DFT results

compound & functional & density of states within about 0.2 eV of the Fermi level [states/eV per atom] \\
\hline
eta2-AlCu & DFT (LDA) & 0.199 \\